Simulation summary

According to r²SCAN+U, VCl2 (vanadium chloride) [Pmmn, orthorhombic] has a magnetic moment of 0.0 μB/atom.
At the DFT (r2SCAN) level, CsNbO3 [Pbcm] shows a magnetic moment of 0.0 μB/atom.
According to r²SCAN+U, MnF2 (manganese fluoride) [Pbcn, orthorhombic] has a magnetic moment of 0.0 μB/atom.
According to DFT (r2SCAN), L21 ScPt2In has a density of 13.01 g/cm³, a cohesive energy of 5.46 eV/atom and a states at Fermi level of 0.43 per eV per atom.
According to DFT-PBE, NaMnCrS4 [Imma] has a magnetic moment of 0.9 μB/atom.
According to r²SCAN+D4, C4H6S6 [C2, monoclinic] has a density of 1.57 g/cm³ and an energy above competing phases of 156 meV/atom.
At the r²SCAN+rVV10 level, FeCrReO6 (iron chromium rhenium oxide) [P-421m, tetragonal] shows a calculated band gap of 0.3 eV.
According to DFT (r2SCAN), Mg2TcO4 [Imm2] has a largest atomic moment of 1.37 μB, a magnetisation of 0.00 T and a lead of parallel spins over the best other order of -213 meV per magnetic atom.
At the DFT (r2SCAN) level, the Na-Y-Sn compound NaYSn [P63/mmc, hexagonal] shows a density of 4.75 g/cm³, an energy above competing phases of -4 meV/atom, a cohesive energy of 3.43 eV/atom and a states at Fermi level of 0.09 per eV per atom.
At the DFT (r2SCAN) level, CsMgI3 (cesium magnesium iodide) [Pm-3m, cubic] shows a volume of 40 Å³/atom.
At the DFT-PBE level, the Ce-Rh-Hg compound CeRh2Hg [Fm-3m, cubic] shows a magnetic moment of 0.0 μB/atom.
According to DFT (r2SCAN), FeB4 [Pnnm] has a shear modulus of 206 GPa and a Young's modulus of 497 GPa.
According to DFT (r2SCAN), NpTe2 (neptunium telluride) [Immm, orthorhombic] has a density of 8.25 g/cm³, an energy above competing phases of 70 meV/atom, a cohesive energy of 4.14 eV/atom and a states at Fermi level of 0.21 per eV per atom.
According to DFT (r2SCAN), Cu11S8 (copper sulfide) [R3m, rhombohedral] has a volume of 16 Å³/atom.
At the DFT (r2SCAN) level, Na2SiSe3 [Cc, monoclinic] shows a formation energy of -1.0 eV/atom.
At the HSE06+D3 level, As2Se2S [Cc, monoclinic] shows a volume of 24 Å³/atom.